Simulation summary

Crystal; Space group; Functional; Result
tetragonal CuGa₄La₂Zn₃; P-4m2, tetragonal; r²SCAN; "electrons per atom (filled shells, La 5d) 2.4; band centre from the Fermi level (filled shells, La 5d) -2.21 eV; electrons per atom (filled shells, La 4f) 0.2; band centre from the Fermi level (filled shells, La 4f) -1.61 eV; electrons per atom (filled shells, Cu 3d) 9.7; band centre from the Fermi level (filled shells, Cu 3d) -3.03 eV"
orthorhombic AgIn₅La₆; Cmmm, orthorhombic; r²SCAN; "electrons per atom (filled shells, In 5s) 1.2; band centre from the Fermi level (filled shells, In 5s) -5.29 eV; electrons per atom (filled shells, In 5p) 2.0; band centre from the Fermi level (filled shells, In 5p) -1.36 eV"
monoclinic Ir₂La₆NPt; P2₁/c, monoclinic; r²SCAN; "electrons per atom (filled shells, Pt 5d) 8.9; band centre from the Fermi level (filled shells, Pt 5d) -3.87 eV; electrons per atom (filled shells, N 2p) 3.9; band centre from the Fermi level (filled shells, N 2p) -2.91 eV"
orthorhombic Sc₅Si₄; Pnma, orthorhombic; r²SCAN; "electrons per atom (filled shells, Sc 3d) 1.9; band centre from the Fermi level (filled shells, Sc 3d) -1.87 eV; electrons per atom (filled shells, Si 3p) 3.3; band centre from the Fermi level (filled shells, Si 3p) -2.75 eV"
LaNi3Ga2; P6/mmm; r²SCAN; "electrons per atom (filled shells, Ga 4s) 1.2; band centre from the Fermi level (filled shells, Ga 4s) -7.14 eV; electrons per atom (filled shells, Ga 4p) 2.3; band centre from the Fermi level (filled shells, Ga 4p) -3.41 eV"
CmP3O9; C2221; r²SCAN; "electrons per atom (filled shells, O 2p) 5.0; band centre from the valence band top (filled shells, O 2p) -3.46 eV"
tetragonal SSbY; I4/mmm, tetragonal; r²SCAN; "electrons per atom (filled shells, Y 4d) 1.8; electrons per atom (filled shells, Sb 5s) 1.6; band centre from the Fermi level (filled shells, Sb 5s) -9.60 eV; electrons per atom (filled shells, Sb 5p) 3.4; electrons per atom (filled shells, S 3p) 4.8; band centre from the Fermi level (filled shells, S 3p) -3.76 eV"
trigonal C₂HfNb₃Sn₂; P3m1, trigonal; r²SCAN; "electrons per atom (filled shells, Sn 5p) 2.7; band centre from the Fermi level (filled shells, Sn 5p) -3.63 eV; electrons per atom (filled shells, C 2p) 3.2; band centre from the Fermi level (filled shells, C 2p) -4.51 eV"
tetragonal O₄PoRa₂; I4/mmm, tetragonal; r²SCAN; "electrons per atom (filled shells, Po 6p) 1.7; band centre from the valence band top (filled shells, Po 6p) -5.96 eV; electrons per atom (filled shells, O 2p) 5.1; band centre from the valence band top (filled shells, O 2p) -3.55 eV"
monoclinic FeO₈Re₂; C2/m, monoclinic; r²SCAN+U+rVV10; "electrons per atom (filled shells, Fe 3d) 6.1; band centre from the valence band top (filled shells, Fe 3d) -3.61 eV; electrons per atom (filled shells, Re 5d) 3.9; band centre from the valence band top (filled shells, Re 5d) -6.63 eV; electrons per atom (filled shells, O 2p) 4.7; band centre from the valence band top (filled shells, O 2p) -4.50 eV"
tetragonal LaNaO₈Tc₂; I-4, tetragonal; r²SCAN; "electrons per atom (filled shells, O 2p) 4.7; band centre from the valence band top (filled shells, O 2p) -4.72 eV"
tetragonal BiCa₂Sn; P4/mmm, tetragonal; r²SCAN+rVV10; "electrons per atom (filled shells, Sn 5s) 1.8; band centre from the Fermi level (filled shells, Sn 5s) -7.15 eV; electrons per atom (filled shells, Sn 5p) 3.5; band centre from the Fermi level (filled shells, Sn 5p) -1.98 eV; electrons per atom (filled shells, Bi 6s) 1.9; band centre from the Fermi level (filled shells, Bi 6s) -11.20 eV"
rhombohedral GdRbTe₂; R-3m, rhombohedral; r²SCAN+rVV10; "electrons per atom (filled shells, Rb 4p) 6.0; band centre from the valence band top (filled shells, Rb 4p) -11.08 eV; electrons per atom (filled shells, Gd 5d) 1.8; electrons per atom (filled shells, Gd 4f) 7.1; band centre from the valence band top (filled shells, Gd 4f) -5.08 eV; electrons per atom (filled shells, Te 5s) 1.7"
orthorhombic Bi₂O₉SrTa₂; Aea2, orthorhombic; r²SCAN; "electrons per atom (filled shells, Bi 6s) 1.7; band centre from the valence band top (filled shells, Bi 6s) -7.93 eV; electrons per atom (filled shells, Bi 6p) 1.3; band centre from the valence band top (filled shells, Bi 6p) -3.18 eV; electrons per atom (filled shells, Ta 5d) 2.3; band centre from the valence band top (filled shells, Ta 5d) -3.79 eV"
triclinic Ho₂O₁₄S₂Te₂Zn; P-1, triclinic; r²SCAN; "electrons per atom (filled shells, Te 5p) 1.9; band centre from the valence band top (filled shells, Te 5p) -3.88 eV; electrons per atom (filled shells, S 3p) 1.2; band centre from the valence band top (filled shells, S 3p) -6.63 eV; electrons per atom (filled shells, O 2p) 4.9; band centre from the valence band top (filled shells, O 2p) -2.88 eV"
CsRb2AgF6; P21/c; r²SCAN; "electrons per atom (filled shells, F 2p) 5.7; band centre from the valence band top (filled shells, F 2p) -2.07 eV"
rhombohedral Ba₄O₁₂Ti₃Zr; R-3m, rhombohedral; r²SCAN; "electrons per atom (filled shells, Ba 5p) 5.9; band centre from the valence band top (filled shells, Ba 5p) -10.76 eV; electrons per atom (filled shells, Zr 4d) 1.8; band centre from the valence band top (filled shells, Zr 4d) -3.48 eV; electrons per atom (filled shells, Ti 3d) 2.0; band centre from the valence band top (filled shells, Ti 3d) -3.05 eV"
rhombohedral As₂CuK₂Rb₃; R-3m, rhombohedral; r²SCAN+rVV10; "electrons per atom (filled shells, Rb 4p) 6.0; band centre from the valence band top (filled shells, Rb 4p) -12.60 eV; electrons per atom (filled shells, K 3p) 6.0; band centre from the valence band top (filled shells, K 3p) -14.88 eV; electrons per atom (filled shells, Cu 3d) 9.8; band centre from the valence band top (filled shells, Cu 3d) -1.99 eV"
tetragonal BaCuSb; I4₁md, tetragonal; r²SCAN+rVV10; "electrons per atom (filled shells, Ba 5p) 6.0; band centre from the valence band top (filled shells, Ba 5p) -13.46 eV; electrons per atom (filled shells, Cu 3d) 9.8; band centre from the valence band top (filled shells, Cu 3d) -2.64 eV; electrons per atom (filled shells, Sb 5s) 1.7; band centre from the valence band top (filled shells, Sb 5s) -8.96 eV"
monoclinic MoV₆W₃; P2₁/m, monoclinic; r²SCAN; "electrons per atom (filled shells, V 3d) 3.9; band centre from the Fermi level (filled shells, V 3d) -1.57 eV; electrons per atom (filled shells, W 5d) 5.1; band centre from the Fermi level (filled shells, W 5d) -2.21 eV; electrons per atom (filled shells, Mo 4d) 5.4; band centre from the Fermi level (filled shells, Mo 4d) -2.10 eV"
orthorhombic Br₃ClCs₂Mg; Immm, orthorhombic; r²SCAN+rVV10; "electrons per atom (filled shells, Cs 5p) 6.0; band centre from the valence band top (filled shells, Cs 5p) -6.24 eV; electrons per atom (filled shells, Br 4p) 5.8; band centre from the valence band top (filled shells, Br 4p) -0.82 eV; electrons per atom (filled shells, Cl 3p) 5.8; band centre from the valence band top (filled shells, Cl 3p) -1.61 eV"
triclinic C₁₄H₁₄Cl₂CuN₂; P-1, triclinic; r²SCAN+rVV10; "electrons per atom (filled shells, C 2p) 2.8; band centre from the valence band top (filled shells, C 2p) -4.87 eV; electrons per atom (filled shells, Cl 3p) 5.6; band centre from the valence band top (filled shells, Cl 3p) -1.59 eV"
tetragonal Ge₃Ni₄RuY₂; P-4m2, tetragonal; r²SCAN; "electrons per atom (filled shells, Ge 4s) 1.4; band centre from the Fermi level (filled shells, Ge 4s) -9.43 eV; electrons per atom (filled shells, Ge 4p) 3.2; band centre from the Fermi level (filled shells, Ge 4p) -3.60 eV"
monoclinic Ir₂La₄Ru; C2/m, monoclinic; r²SCAN; "electrons per atom (filled shells, Ir 5d) 8.0; band centre from the Fermi level (filled shells, Ir 5d) -2.46 eV"